DFT results

scheelite SrWO4 (I41/a), Hf substituting for W, 25% Hf; GGA-PBEsol; M$_{tot}$ per cell 2 Bohr magnetons